{"compound": "monoclinic ordered In0.125Ga0.375Al0.5Sb", "space_group": "No. 5", "method": "B1WC", "computed band gap [eV]": 1.03}
{"compound": "hexagonal titanium niobium nitride (TiNb2N3)", "space_group": "No. 187", "system": "(11-20) face, 5.8 Å film", "method": "HSE06", "computed band gap [eV]": 0.00}
{"compound": "half-Heusler ThRhSb", "method": "TASK", "computed band gap [eV]": 1.03}
{"compound": "tetragonal radium zirconium oxide (Ra2ZrO4)", "space_group": "No. 139", "system": "(100) face, 10.5 Å film", "method": "HISS", "computed band gap [eV]": 3.71}
{"compound": "yttrium palladium aluminum silicide (Y3PdAl3Si2)", "system": "slab cut parallel to the (10-10) plane, about 12 Å thick (on the ordered crystal's own axes), with Lu for the outermost Y", "method": "HSE06", "computed band gap [eV]": 0.00}
{"compound": "hexagonal scandium indium sulfide (ScInS2)", "space_group": "No. 194", "system": "(11-20) face, 7.3 Å film", "method": "HSEsol", "computed band gap [eV]": 2.03}
{"compound": "LuLaO2", "space_group": "R-3m", "system": "(11-20) surface, 10.1 Å film", "method": "r²SCAN+D4", "computed band gap [eV]": 0.00}
{"compound": "orthorhombic platinum antimonide (Pt3Sb2)", "space_group": "No. 72", "system": "(110) face, 16.7 Å film", "method": "HSE06", "computed band gap [eV]": 0.00}
{"compound": "tetragonal lithium copper titanium sulfide (Li2Cu2TiS4)", "space_group": "No. 121", "method": "HISS", "computed band gap [eV]": 3.09}
{"compound": "orthorhombic Sc-Zr-Bi compound ScZr2Bi", "space_group": "No. 63", "method": "LDA", "computed band gap [eV]": 0.00}
{"compound": "CuBiO3", "system": "(001) film, about 13 Å thick (on the ordered crystal's own axes), with As for the outermost Bi", "method": "HSEsol+SOC", "computed band gap [eV]": 1.52}
{"compound": "(100)-oriented orthorhombic Nb-W-Mo compound Nb3WMo2 surface", "space_group": "No. 65", "system": "9.0 Å film", "method": "HSE06", "computed band gap [eV]": 0.00}
{"compound": "hexagonal Mg-Y-Cu compound Mg3Y2Cu", "space_group": "No. 194", "method": "HSE06", "computed band gap [eV]": 0.00}
{"compound": "(10-10)-oriented trigonal Hf-Pd-Al compound HfPd3Al2 surface", "space_group": "No. 164", "system": "3.8 Å film", "method": "HSE06", "computed band gap [eV]": 0.00}
{"compound": "trigonal cesium sodium manganese hydride (Cs2NaMnH6)", "space_group": "No. 164", "system": "(11-20) face, 9.3 Å film", "method": "MS0", "computed band gap [eV]": 0.87}
{"compound": "(11-20)-oriented rhombohedral Ni-Cu-Al compound Ni2CuAl2 surface", "space_group": "No. 160", "system": "9.3 Å film", "method": "HSE03", "computed band gap [eV]": 0.00}
{"compound": "(110)-oriented cubic Pd-Zn-In compound Pd2ZnIn surface", "space_group": "No. 225", "system": "8.9 Å film", "method": "LDA", "computed band gap [eV]": 0.00}
{"compound": "(11-20)-oriented rhombohedral Co-Pd-Ni compound CoPd3Ni3 surface", "space_group": "No. 160", "system": "3.9 Å film", "method": "r²SCAN", "computed band gap [eV]": 0.00}
{"compound": "(101)-oriented tetragonal Sc-Pt-In compound Sc3Pt2In surface", "space_group": "No. 123", "system": "9.4 Å film", "method": "HISS", "computed band gap [eV]": 0.00}
{"compound": "Ba-Ag compound Ba3Ag5", "system": "slab cut parallel to the (110) plane, about 9 Å thick, with La for the outermost Ba", "method": "AM05", "computed band gap [eV]": 0.00}
{"compound": "(001)-oriented monoclinic Co-Pd-Ni compound Co2Pd3Ni4 surface", "space_group": "No. 12", "system": "5.5 Å film", "method": "PBEsol+DMFT", "computed band gap [eV]": 0.00}
{"compound": "orthorhombic Zr-Ta-Au compound ZrTaAu8", "space_group": "No. 65", "method": "HSEsol", "computed band gap [eV]": 0.00}
{"compound": "rhombohedral nickel silicide (Ni3Si4)", "space_group": "No. 166", "system": "(10-11) face, 9.3 Å film", "method": "HSE06", "computed band gap [eV]": 0.00}
{"compound": "La2Ni2Sn", "space_group": "P4/mbm", "system": "(100) surface, 11.2 Å film", "method": "HSE06", "computed band gap [eV]": 0.00}
{"compound": "(100)-oriented orthorhombic ordered CdS0.4Te0.6 surface", "space_group": "No. 44", "system": "6.6 Å film", "method": "GGA-PBEsol", "computed band gap [eV]": 1.61}
{"compound": "tetragonal yttrium hafnium phosphide (Y2HfP3)", "space_group": "No. 139", "method": "rMS-RPBEl", "computed band gap [eV]": 0.00}
{"compound": "orthorhombic Au-Mg-Cu compound Au6Mg5Cu3", "space_group": "No. 38", "method": "HSE06", "computed band gap [eV]": 0.00}
{"compound": "(110)-oriented tetragonal Ba-Mg-Ag compound Ba4Mg3Ag surface", "space_group": "No. 123", "system": "5.9 Å film", "method": "HISS", "computed band gap [eV]": 0.00}
{"compound": "orthorhombic gallium oxide (Ga2O3)", "space_group": "No. 60", "system": "(010) face, 7.5 Å film", "method": "HSEsol", "computed band gap [eV]": 2.59, "expt.": "bulk Ga2O3 (β, C2/m): optical gap 4.55 eV (single crystal, (010) face, UV transmission)"}
{"compound": "monoclinic silver manganese bromide (AgMnBr3)", "space_group": "No. 12", "system": "(010) face, 12.2 Å film", "method": "HSE06", "computed band gap [eV]": 3.80}
{"compound": "TlHF2", "system": "slab cut parallel to the (100) plane, about 9 Å thick (on the ordered crystal's own axes), with Cl for the outermost F", "method": "sX-LDA", "computed band gap [eV]": 3.24}
{"compound": "tetragonal niobium molybdenum silicide (Nb2MoSi2)", "space_group": "No. 127", "method": "HISS", "computed band gap [eV]": 0.00}